Calculated properties

We ran GAM on the (110) surface of BaIn2Y (P4/mmm, #123) (8.3 Å slab) and found that its WF is 2.97 eV.

We ran r²SCAN+rVV10 on the (11-20) surface of NiP2Zr2 (P6_3/mmc, #194) (5.6 Å slab) and found that its WF is 4.08 eV.

When the (11-20) surface of Hf2AsP (R3m) (7.3 Å film) is calculated with r²SCAN, the WF is 4.03 eV.

When the (0001) surface of VCo3Ni3 (P63/m) (10.0 Å film) is calculated with r²SCAN (remark: doubtful), the WF is 4.88 eV.

When the (010) surface of AgCu2GaS4 (Pmn2_1, #31) (12.7 Å slab) is calculated with r²SCAN+SOC, the WF is 5.66 eV.

We ran GGA-PBEsol on the (11-20) surface of AlC2Nb (R-3m, #166) (4.7 Å slab) and found that its WF is 4.46 eV.

When the (100) surface of AlInMg (P4/nmm, #129) (9.3 Å slab) is calculated with GGA-PBEsol, the WF is 3.94 eV.

When the (010) surface of Ge3MoPt2 (Pmc2_1, #26) (9.3 Å slab) is calculated with GGA-PBEsol, the WF is 4.28 eV.

We ran LDA on the (110) surface of CsCl-type LaTl (Pm-3m) (5.5 Å film) and found that its WF is 3.26 eV.

We ran GGA-PBEsol on a (100)-oriented film of Au2PbY2 (approx. thickness 8 Å, Cd instead of the outermost Au) and found that its WF is 3.60 eV.

When the (110) surface of Y3Cu4Zn2 (C2/m) (11.6 Å film) is calculated with GGA-PBEsol, the WF is 3.60 eV.

When the (100) surface of AuSb2Sn4 (C2/m, #12) (11.9 Å slab) is calculated with r²SCAN, the WF is 4.11 eV.

We ran GGA-PBEsol on the (101) surface of Ni2RhZn3 (P4/mmm, #123) (11.0 Å slab) and found that its WF is 4.49 eV.

When a (11-20)-oriented film of titanium sesquioxide (approx. thickness 8 Å, S instead of the outermost O) is calculated with HSE, the WF is 4.93 eV.

When the (001) surface of AlAu3In (P2_1/m, #11) (16.1 Å slab) is calculated with GGA-PBEsol, the WF is 4.19 eV.

We ran r²SCAN on the (10-10) surface of CoIr2Sc3 (P-3m1, #164) (11.6 Å slab) (remark: doubtful) and found that its WF is 3.40 eV.